NaLiNb$_2$O$_6$ (#146) was studied in rSCAN (remark: doubtful: it includes the strain energy of another functional's geometry), where its LiNbO$_3$–NaNbO$_3$ mixing energy (R3c endmembers as reference) equals 16.89 meV atom⁻¹.